Calculated properties

## AuPtPdFe (P4mm, #99)
r2SCAN results
enthalpy of formation: -0.18 eV per atom

## NpK$_{3}$F$_{6}$ (P2$_{1}$/c, #14)
r2SCAN results
Np magnetic moment: 3.42 μ_B

## MnBaF$_{6}$ (R$\bar{3}$, #148)
r²SCAN+U results
volume per atom: 14.7 Å^3/atom

## Bi$_{4}$Ag$_{3}$Y$_{3}$ (I$\bar{4}$3d, #220)
r²SCAN+rVV10 results
yttrium 4d occupation number per atom: 2.0
Y 4d-band center vs. VBM (occupied states): -2.18 eV
silver 4d occupation number per atom: 9.7
Ag 4d-band center vs. VBM (occupied states): -5.47 eV
bismuth 6s occupation number per atom: 1.7
Bi 6s-band center vs. VBM (occupied states): -10.93 eV

## Bi$_{5}$VTi$_{10}$ (I422, #97)
r2SCAN results
distance between nearest titanium atoms: 2.70 Å
V–Bi nearest-neighbor distance: 2.70 Å
Ti–V nearest-neighbor distance: 2.76 Å
Ti–Bi nearest-neighbor distance: 2.84 Å

## Ga$_{5}$Cu$_{2}$La (Immm, #71)
r2SCAN results
plasma frequency: 4.66 eV
root-mean-square Fermi velocity: 7.46 ×10⁵ m/s
product of resistivity and mean free path: 18.0 ×10⁻¹⁶ Ω m²
lowest Drude plasma frequency: 4.05 eV
largest intraband plasma frequency: 5.39 eV
resistivity × MFP along the best axis: 14.3 ×10⁻¹⁶ Ω m²

## ZrAgGe$_{2}$O$_{7}$ (C2, #5)
r2SCAN results
density: 5.16 g cm⁻³

## Na4BiInO6 (C2)
r2SCAN results
In quadrupolar coupling magnitude: 76.3 MHz
In NQR frequency ν$_{NQR}$ (highest line): 12.7 MHz

## Ti2O(PO4)2 (C2/m)
r²SCAN shifted to the HSE06 gap results
long-wavelength refractive index: 1.97
ε$_{inf}$: 3.87
refractive index at 589 nm: 2.03
Δn (long-wavelength limit): 0.057
refractive-index anisotropy at 589 nm: 0.070
Abbe value: 22

## RhCa$_{4}$ (Cmce, #64)
r²SCAN+rVV10 results
average Bader volume per Ca atom: 27.9 Å^3
average Bader volume per Rh atom: 64.0 Å^3

## Mg$_{2}$Li$_{3}$F$_{7}$ (Cmc2$_{1}$, #36)
r2SCAN results
volume per atom: 9.8 Å^3/atom

## In$_{2}$Cu$_{2}$Ca (C2/m, #12)
r2SCAN results
elastic stiffness constant C$_{11}$: 81.2 GPa
elastic stiffness constant C$_{12}$: 56.6 GPa
elastic stiffness constant C$_{13}$: 41.8 GPa
elastic stiffness constant C$_{22}$: 67.6 GPa
elastic stiffness constant C$_{23}$: 47.9 GPa
elastic stiffness constant C$_{33}$: 121 GPa

## FrKH4 (P1)
r²SCAN + SOC results
VB spin splitting: 49 meV
conduction band spin-splitting energy: 17 meV

## GaLiNa$_{2}$F$_{6}$ (P2$_{1}$/c, #14)
r2SCAN results
Li quadrupolar coupling magnitude: 0.016 MHz
Li NQR frequency ν$_{NQR}$ (highest line): 0.009 MHz
principal EFG component V$_{zz}$ at the Ga site: -0.37 ×10²¹ V/m²
asymmetry parameter of the electric field gradient at Ga: 0.70
Ga quadrupolar coupling magnitude: 1.54 MHz
Ga NQR frequency ν$_{NQR}$ (highest line): 0.831 MHz

## LaNi2Al3 (Cmcm)
r2SCAN results
free-carrier plasma energy without interband screening: 3.34 eV
smallest eigenvalue of the unscreened plasma frequency tensor: 3.01 eV
lowest plasmon energy: 14.57 eV
fraction of incident sunlight absorbed by an opaque specimen: 45 %
VLT (10 nm film): 22 %
bandwidth of hyperbolic dispersion: 0.00 eV

## HoTl$_{2}$RbBr$_{6}$ (R3, #146)
r²SCAN+rVV10 results
remark: 4f levels left out
ΔE$_{hull}$: 40 meV per atom
density: 5.04 g cm⁻³
formation energy per atom including spin-orbit coupling: -1.586 eV per atom